Calculated properties

r2SCAN predicts that LuMn2O5 [Pbam] has a B0 of 184 GPa.
r2SCAN+rVV10 predicts that BaPt [P63/mmc] has a net spin moment of 0.0 μB/atom.
r2SCAN+rVV10, from the optical spectrum gives In5Se8 [F-43m] an intraband plasma energy ħω_p of 1.49 eV.
r2SCAN gives alpha-tungsten monoboride [I41/amd] a transport spin polarisation Pt (negative for minority spin) of 0.00 %, a minimum directional plasma frequency of 4.98 eV, a maximum directional plasma frequency ωp,max of 6.31 eV, a resistivity × mean free path (ρλ) of 10.6 10⁻¹⁶ Ω m², a ρλ figure of merit along the optimum axis of 9.3 10⁻¹⁶ Ω m² and a ρλ along the worst axis of 14.5 10⁻¹⁶ Ω m².
r2SCAN gives CaB4 [Pnma] a formation energy from the elements of -0.4 eV/atom.
r2SCAN+rVV10 gives HfSc2Se4 [Cmmm] a net spin moment of 0.0 μB/atom.
r2SCAN predicts that Fe4Si2Zr [Pnnm] has a largest atomic magnetic moment of 2.58 μ_B, a saturation magnetic polarisation Js of 1.15 T, an unsigned degree of spin polarisation at EF of 4 % and an E(lowest non-FM order) − E(FM) of 4 meV per magnetic atom.
r2SCAN gives Cr4MnPdS8 [F-43m] a largest atomic magnetic moment of 4.05 μ_B, a saturation magnetic polarisation Js of 0.69 T, an unsigned degree of spin polarisation at EF of 100 % and an E(lowest non-FM order) − E(FM) of 29 meV per magnetic atom.
Ziman's formula (on r2SCAN's electron-phonon coupling, with PBEsol's spin-orbit correction) predicts that Bi5CaTh4 [Immm] has a phonon-limited TCR at 300 K (r2SCAN, including any SOC correction) of 0.340 % per K.
Boltzmann equation in r2SCAN+rVV10 predicts that AgCu2AsTe4 [I-4] (temperature: 300) has an average frequency-normalised phonon broadening at 300 K from r2SCAN including dispersion interactions of 2.5 % and a Wigner coherence term as a fraction of the total lattice thermal conductivity at 300 K (r2SCAN, Boltzmann transport) of 4.15 %.
Eliashberg theory (on r2SCAN's linear response, with PBEsol's spin-orbit correction) predicts that Ba2O9Ta5 [P4/mmm] has a Sommerfeld coefficient γ (r2SCAN, SOC-corrected where applicable) of 6.05 mJ/(mol K²), a r2SCAN superconducting critical temperature from the anisotropic Eliashberg equations with any spin–orbit coupling (SOC) correction applied of 1.7 K, an EPC constant λ of 0.22, a Tc (isotropic Migdal–Eliashberg) of 0.0 K, a λ⟨ω²⟩ (r2SCAN, with any SOC correction) of 370 meV² and an ω_log (r2SCAN, with any SOC correction) of 30.3 meV.
HSE06 gives BaBiLuO6Sr [Pc] a formation energy from the elements of -2.5 eV/atom.
r2SCAN+rVV10 gives RbLaCdTe3 [Cmcm] a B0 of 20 GPa.
HSE06 predicts that HfSnO4 [Cmmm] has a calculated smallest direct gap of 4.15 eV, a calculated E_gap with SO coupling of 4.16 eV, a crystallographic density Dx of 8.11 g/cm3 and an E_hull (compound itself excluded from the hull) of 23 meV/atom.
HSE06 gives HfLi2N2 [P-3m1] a volume of 10 Å³ per atom.
r2SCAN+rVV10 predicts that a Li3Sn4Zn2(0001) slab [P63/mmc] has a surface energy per unit area of 0.7 J/m^2.
r2SCAN predicts that a CoTa2(100) slab [I4/mcm] (spin polarisation off) has a surface energy per unit area of 3.1 J/m^2.
Boltzmann equation in the hybrid HSE06, with La's mass set to 24.3 predicts that lanthanum stannate (La2Sn2O7) [Fd-3m] (temperature: 300, grain: 20, mass of: La, mass: 24.3) has a wave-like tunneling fraction of κL at 300 K from the HSE06 Boltzmann transport equation with one element's atomic mass altered of 8.75 %, a four-phonon scattering fraction for heat-carrying phonons at 300 K (BTE, HSE06, one element's mass changed) of 4.4 %, a MFP above which phonons carry half of the heat at 300 K (HSE06 Boltzmann transport, mass of one element altered) of 56.4 nm, a κ_lat(300 K) along the a axis from the BTE with HSE06 force constants and mass substitution on one element of 7.59 W/mK, a BTE-calculated LTC along the b axis at 300 K using the HSE06 hybrid functional with one element assigned a different mass of 7.59 W/mK and a lattice thermal conductivity along the c axis at 300 K (BTE, HSE06) with the atomic mass of one element altered of 7.59 W/mK.
r2SCAN gives Cd2CuSc [I4/mmm] a G of 24 GPa and a Young modulus of 64 GPa.
perturbation theory (r2SCAN) predicts that tetragonal lanthanum vanadate [I41/amd] has an ion-clamped dielectric constant passed to AMSET of 3.9.
HSE06 predicts that aluminum monosulfide (AlS) [P63/mmc] has a calculated electronic band gap of 2.1 eV.
r2SCAN+rVV10 predicts that Ag2GeMgTe4 [I-42m] has a crystallographic density Dx of 5.43 g/cm3, an E_hull (compound itself excluded from the hull) of 34 meV/atom and a cohesive energy of the solid of 3.04 eV/atom.
derived from AMSET without the carriers' screening of phonons (r2SCAN's bands fitted to HSE06's, with spin-orbit coupling), and from the phonons' Boltzmann equation (r2SCAN) predicts that Ag2In2S5Zn [C2221] (temperature: 300) has a peak p-type ZT at 900 K with the lattice thermal conductivity scaled from 300 K of 1.232.
DD-r2SCANH with spin-orbit coupling gives AgTa3O8 [P21/c] a calculated electronic band gap of 4.2 eV.
r2SCAN, for the best-conducting or the mean polarisation predicts that LaPd5 [P6/mmm] (remark: above a zero of ε1 at 0.98 eV that is too damped to count) has an Epl of the lowest plasmon mode (best-conducting or average polarization) of 7.77 eV.
r2SCAN+rVV10 gives Zr5Ga4 [P63/mcm] a formation energy from the elements of -0.6 eV/atom.
r2SCAN gives the (121) surface of BeZnSi2As4 [I-4] a surface energy per unit area of 1.0 J/m^2.
r2SCAN+rVV10 gives Ga4Bi3As [I-42m] a G of 29 GPa and a Young modulus of 73 GPa.
r2SCAN+DMFT at 600 K with a fixed double counting predicts that CoH [Fm-3m] has a DMFT-calculated visible light transmission (VLT) through a 10 nm metal layer of 42 %, an energy gap of the paramagnetic phase in the DMFT optical-response calculation of 0.0 eV, a conductivity spectral weight from 0 to 0.5 eV in DMFT, normalised to its band-theory value of 54 %, a DMFT-calculated linear absorption coefficient for 5000 nm light of 35.9 per μm, a DMFT reflectance at 5000 nm of 89 % and a DMFT solar absorptance of a flat surface of 40.6 %.
r2SCAN+U+rVV10 gives La2MgNiO6 [C2/m] a formation energy from the elements of -2.8 eV/atom.
r2SCAN gives HgNa2S4Sn [I-4] a net spin moment of 0.0 μB/atom.
r2SCAN predicts that cesium lithium chromate (CsLiCrO4) [F-43m] has a crystallographic density Dx of 3.18 g/cm3, an E_hull (compound itself excluded from the hull) of -16 meV/atom and a cohesive energy of the solid of 4.62 eV/atom.